Calculated properties

In3Ga6As8Te (Cm), middle pair by CHGNet 0.3.0+D3(BJ) (machine-learned potential) -> energy change ΔE on forming the pair from isolated defects -0.005 eV
Ti2CrCN2 (Immm) by PBEsol+DMFT -> largest long-lived d-shell local moment in the paramagnetic state 1.938 μ_B, largest unscreened (instantaneous) d-shell local moment 2.492 μ_B
Hf5Co4Zn (P4/mmm), (110) surface, 8.9 Å film by DFT-r2SCAN (remark: doubtful) -> electron work function 4.1 eV
Pt3Au (Pmmm) by r2SCAN+SOC -> ΔHf 0.0 eV per atom
RhCo2Ni3Al6 (Amm2) by DFT-r2SCAN -> mean density of states in a window of roughly ±0.4 eV centred on EF 0.478 states/eV per atom
KMgAgS2 (P2/c), neutral vacancy on the S sublattice (V_S), 40-atom simulation cell, with respect to the elemental phases by DFT-r2SCAN -> E_f 3.1 eV
Ti2TaGe2 (P4/mbm), neutral Ta vacancy, 30-atom cell by TASK -> mean density of states in a window of roughly ±0.4 eV centred on EF 0.515 states/eV per atom
Co4Ni (I4/m) by DFT-PBEsol -> cell volume per atom 10 Å3/atom
V5Ru6Si (Cmmm), (010) surface, 19.0 Å film by DFT-HSE06 -> electron work function 4.9 eV
TiV2Cr (P4/mmm), (110) slab, film thickness 6.2 Å by DFT-HSE06 -> mean density of states in a window of roughly ±0.2 eV centred on EF 0.727 states/eV per atom
V2W (I4/mmm), neutral V vacancy, 27-atom cell, V-rich by DFT-PBEsol -> E_f 3.4 eV
Ti4SiC2As (P-6m2), (11-20) slab, film thickness 6.2 Å by vdW-DF3-opt1 -> electron work function 3.8 eV